First-principles data

r2SCAN+U gives hexagonal FeInO$_3$ a magnetisation μ₀M with spins free to rotate of 0.00 T and a net magnetic moment per magnetic atom with unconstrained spin directions of 0.00 Bohr magnetons.
r2SCAN gives B2 MnZn in Pm-3m a magnetisation μ₀M with spins free to rotate of 0.95 T and an energy of the FM state above the lowest magnetic order (collinear or noncollinear) of 92 meV per magnetic atom.